{"formula": "Sn2PtSSe5", "sg": "P3m1", "case": "at 2 GPa", "xc": "r2SCAN+rVV10", "change in volume [%]": -5.402}
{"formula": "NaAlPH", "sg": "No. 186", "case": "under an applied pressure of 7.5 GPa", "xc": "DFT-r2SCAN", "change in volume [%]": -13.20}
{"formula": "Cd3Hg2Zn3S8", "sg": "No. 156", "case": "under an applied pressure of 4.5 GPa", "xc": "DFT-HSE06", "change in volume [%]": -6.071}
{"formula": "TiNiPd2", "sg": "No. 123", "case": "under an applied pressure of 9 GPa", "xc": "DFT-r2SCAN", "change in volume [%]": -3.978}
{"formula": "InAl3P2As2", "sg": "No. 160", "case": "under an applied pressure of 4 GPa", "xc": "DFT-r2SCAN", "change in volume [%]": -4.589}
{"formula": "MgCd5S2Te4", "sg": "No. 156", "case": "under an applied pressure of 3 GPa", "xc": "DFT-HSE06", "change in volume [%]": -5.880}
{"formula": "wurtzite SiGe", "sg": "No. 186", "case": "under an applied pressure of 2 GPa", "xc": "DFT-HSE06", "change in volume [%]": -2.208}
{"formula": "Be4SeTe3", "sg": "No. 115", "case": "under an applied pressure of 2 GPa", "xc": "DFT-r2SCAN", "change in volume [%]": -2.914}
{"formula": "LaCoAl5", "sg": "No. 123", "case": "under an applied pressure of 1.5 GPa", "xc": "DFT-r2SCAN", "change in volume [%]": -1.628}
{"formula": "3R-indium monoselenide", "case": "under an applied pressure of 1.5 GPa", "xc": "r2SCAN+D3(BJ)", "change in volume [%]": -4.772}
{"formula": "GaAl2P3", "sg": "No. 119", "case": "under an applied pressure of 2 GPa", "xc": "DFT-r2SCAN", "change in volume [%]": -2.088}
{"formula": "Sr4SbPBr2", "sg": "No. 119", "case": "under an applied pressure of 2 GPa", "xc": "DFT-r2SCAN", "change in volume [%]": -6.074}